First-principles data

* ZnAg₂GeTe₄ (space group No. 7), temperature: 300: r2SCAN+rVV10 maximum directional lattice thermal conductivity at 300 K from the Boltzmann transport equation with r2SCAN 0.97 W/m·K, directionally averaged lattice thermal conductivity κl at 300 K for a monoisotopic composition (Peierls–Boltzmann equation, r2SCAN) 0.91 W/m·K, four-phonon scattering rate of heat-carrying phonons normalized to their total rate at 300 K (Boltzmann equation, r2SCAN functional) 24.5 %, cutoff MFP giving half of the total lattice thermal conductivity at 300 K by the BTE with the r2SCAN meta-GGA 44.3 nm, κ_lat along the a axis at 300 K from the phonon Boltzmann equation in r2SCAN 0.91 W/m·K, lattice thermal cond. κ_latt ∥ b (T = 300 K, r2SCAN, Boltzmann eq.) 0.85 W/m·K
* andalusite (Al₂SiO₅), temperature: 300, grain: 20, mass of: Al, mass: 9.0: Boltzmann equation in r2SCAN, with Al's mass set to 9 average lattice thermal conductivity at 300 K (BTE, r2SCAN) with the atomic mass of one element changed 13.43 W/m·K, phonon thermal conductivity κph in the highest-κ direction at 300 K, from the Boltzmann equation with r2SCAN and a modified mass for one element 16.31 W/m·K, minimum over directions of the lattice thermal conductivity κl at 300 K from r2SCAN Boltzmann transport with mass substitution on one element 8.42 W/m·K, κL,max/κL,min at 300 K (r²SCAN, BTE, mass of one element modified) 1.94, r2SCAN BTE isotope-pure κph at T = 300 K, averaged over directions, with one element assigned a different mass 13.53 W/m·K, mean relative phonon linewidth at 300 K (BTE, r2SCAN, one element's mass changed) 1.39 %
* Zn2AuAlTe4 (space group I-42m), (101) surface: r2SCAN+rVV10 (remark: perhaps lowered by a distortion) specific surface energy 0.4 J m-2
* Al₁₆Cu₁₂Li (space group No. 217): r²SCAN √⟨v_F²⟩ 6.71 10⁵ m/s, unscreened plasma frequency along a 4.78 eV, plasma energy along the b direction 4.78 eV, intraband plasma frequency for c-axis polarisation 4.78 eV
* AgGaTe2 (space group Pna21), temperature: 300: r²SCAN κL,c(300 K) from DFT (r2SCAN) + phonon BTE 1.63 W/m·K; vs experimental value: AgGaTe2 (chalcopyrite, I-42d): thermal conductivity 1 W/(m K) (300 K)
* ordered Ga₀.₅Al₀.₅P (space group No. 115): TASK calculated smallest vertical gap minus fundamental gap at the TASK level 0.22 eV
* Ga₂PtIrTaHfLi₂ (space group No. 160): HSE V/N 15 Å3/atom
* Cu₂ThP₂ (space group No. 164), temperature: 300, grain: 50: r2SCAN+rVV10 κL,c(300 K) from DFT (r2SCAN) + phonon BTE 5.58 W/m·K, phonon thermal conductivity at 50 nm grain size normalized to the bulk value (r2SCAN with dispersion, 300 K) 52 %
* ScCuTe₂ (space group No. 156): r2SCAN+rVV10 bulk modulus 63 GPa
* MoTiN₂ (space group No. 59), spin-orbit: if heavy: r²SCAN electrical resistivity of a square nanowire 8 nm wide at 300 K (r2SCAN, with any SOC correction) 60.9 uOhm cm
* Sc₂SbTe (space group No. 166), spin-orbit: if heavy: the Boltzmann equation for a metal (on r2SCAN's electron-phonon coupling, with PBEsol's spin-orbit correction) phonon-limited electrical resistivity at 300 K (r2SCAN, including any spin-orbit correction) 24.60 uOhm cm, electrical resistivity due to phonon scattering at 300 K in the direction of highest conductivity (r²SCAN plus any spin-orbit coupling correction) 23.43 uOhm cm, r2SCAN electrical resistivity anisotropy ratio (max/min, including any SOC correction) 1.17, electron MFP at 300 K (r²SCAN, incl. SOC correction if any) 7.1 nm, electron momentum relaxation time at 300 K (Drude model) 12.1 fs, electrical resistivity of a square nanowire 8 nm wide at 300 K (r2SCAN, with any SOC correction) 45.0 uOhm cm
* Sc₂Cs₄S₅ (space group No. 2): r²SCAN bulk modulus 13 GPa